Formula & Space group & Case & Method & Remark & Result \\
\hline
RbNiC$_{2}$N$_{2}$Br & I4/mmm & - & LDA+U & - & maximum local spin moment 1.702 Bohr magnetons \\
orthorhombic bismuth ferrite & - & (100) face, 5.5 Å film & DFT (PBEsol) & not the ground state; doubtful: the result may have an error that comes from the set-up or the analysis & maximum local spin moment 2.861 Bohr magnetons \\
RbMnCl$_{2}$Br & I4/mcm & - & r2SCAN+rVV10 & - & maximum local spin moment 4.492 Bohr magnetons \\
Zr6MnSn2 & P-62m & neutral Mn-on-Sn antisite, 27-atom cell & LAK & - & maximum local spin moment 4.017 Bohr magnetons \\
CuMnTe2 & P-4m2 & - & HSE06 hybrid DFT & - & maximum local spin moment 4.463 Bohr magnetons \\
VPt$_{3}$S$_{3}$Se$_{5}$ & Cm & - & HSE06+D3(BJ) & - & maximum local spin moment 1.320 Bohr magnetons \\
Rb$_{3}$CrH$_{6}$ & Fm$\bar{3}$m & - & r2SCAN meta-GGA & - & maximum local spin moment 2.339 Bohr magnetons \\
TiVPtSe6 & Cm & sheet, 1 layer & r2SCAN+D3(BJ) & - & maximum local spin moment 1.357 Bohr magnetons \\
Mg$_{15}$ReP$_{8}$N$_{24}$ & P1 & - & TM & - & maximum local spin moment 1.987 Bohr magnetons \\
VPt$_{2}$S$_{3}$Se$_{3}$ & Cm & - & r2SCAN+D3(BJ) & - & maximum local spin moment 1.315 Bohr magnetons \\
Sr2AlSbO6 & Fm-3m & neutral Sb vacancy, 40-atom cell & LAK & - & maximum local spin moment 0.490 Bohr magnetons \\
Ac$_{2}$MnNiO$_{6}$ & C2/m & - & r2SCAN+rVV10 & - & maximum local spin moment 2.782 Bohr magnetons \\
RbCdCrCl$_{6}$ & P312 & - & vdW-DF-C09 & - & maximum local spin moment 2.801 Bohr magnetons \\
double perovskite La$_{2}$NiPtO$_{6}$ & - & (010) face, 8.5 Å film & HSE12s & - & maximum local spin moment 1.736 Bohr magnetons \\
K$_{2}$MoOF$_{5}$ & I4mm & - & DFT (PBEsol) & - & maximum local spin moment 0.413 Bohr magnetons; directional harmonic mean hole mass ⟨1/m$_{h}$*⟩⁻¹ 7.471 m₀ \\
CoO$_{8}$Cl$_{2}$ & R$\bar{3}$ & - & r2SCAN+SOC & - & maximum local spin moment 2.710 Bohr magnetons; max. abs. orbital moment on a single atom 0.087 Bohr magnetons \\